Computed values

formula; symmetry; case; theory; remark; formation energy [eV]
MnAu14Ge; Amm2; neutral Mn-on-Au antisite (site 6 of 7), 32-atom cell, from the pure elements; HSE06 hybrid DFT; doubtful: it includes the strain energy of another functional's geometry; -1.10
Zn8SSe7; P1; neutral zinc vacancy defect (site 4 of 6), 32-atom cell, from the pure elements; MACE-MPA-0 (machine-learned potential); -; 2.69
Li4Ca3Si2N6; C2/m; neutral antisite lithium on the calcium sublattice (8-fold site), 30-atom cell, from the pure elements; MACE-MPA-0 (machine-learned potential); -; 1.29
ScMo3Fe8; P3m1; neutral molybdenum vacancy defect (next to 12 Fe and 4 Mo), 36-atom cell, from the pure elements; TM; doubtful: it includes the strain energy of another functional's geometry; 3.99
CsCdZn3As3; Pmm2; neutral arsenic vacancy defect (next to 2 Cd and 6 Zn), 32-atom cell, from the pure elements; HSE06 hybrid DFT; doubtful: it includes the strain energy of another functional's geometry; 1.56
Zr5GaSn2; C2/c; neutral zirconium vacancy defect (15-fold site), 32-atom cell, from the pure elements; r2SCAN+SOC; doubtful: it includes the strain energy of another functional's geometry; 2.75
Nb2MnPd9; P4/mmm; neutral antisite niobium on the palladium sublattice (site 4 of 4), 24-atom cell, from the pure elements; r2SCAN meta-GGA; -; 1.21
Mg7YZn5; Cm; neutral Zn-on-Mg antisite (next to 7 Mg, 1 Y and 6 Zn), 26-atom cell, from the pure elements; r2SCAN meta-GGA; -; 0.18
Nb4Sn3; I4/mmm; neutral niobium vacancy defect (10-fold site), 35-atom cell, Nb-rich; DFT (PBEsol); -; 2.03
In3Ga3Al2N8; Pm; neutral N vacancy (site 2 of 8), 32-atom cell, from the pure elements; PET-OMat-S (machine-learned potential); -; 2.45
NiAu7; Fm-3m; neutral Au interstitial, 32-atom cell, Ni-rich; DFT-LDA; doubtful: it includes the strain energy of another functional's geometry; 0.89
BaPd4SnP2; P4/mmm; neutral phosphorus vacancy defect, 32-atom cell, from the pure elements; r2SCAN meta-GGA; -; 1.64